GdLaSi4 (I-4m2); MACE-MPA-0 (machine-learned potential); G<sub>VRH</sub> 41.93 GPa; VRH-averaged elastic modulus E 108.2 GPa; elastic stiffness coefficient c<sub>11</sub> 112.5 GPa; elastic stiffness coefficient c<sub>12</sub> 71.98 GPa; elastic stiffness coefficient c<sub>13</sub> 65.63 GPa; elastic stiffness coefficient c<sub>33</sub> 147.2 GPa
Ba<sub>2</sub>SeI<sub>2</sub> (No. 72); MACE-MPA-0+D3(BJ) (machine-learned potential); frequency of the lowest Γ-point optical mode (negative values denote imaginary frequencies) -26.89 1/cm
TiReGe (No. 189), under uniaxial strain of +1% in the [11-20] direction; SevenNet-0 (machine-learned potential); volume per atom 15 A^3/atom
TiN (No. 225), lattice parameters set to ZrN values; DFT (r2SCAN); calculated VBM–CBM gap 0.0 eV [lab value: unstrained TiN (rock-salt (B1), Fm-3m): band gap 0 eV (a metal, no gap)]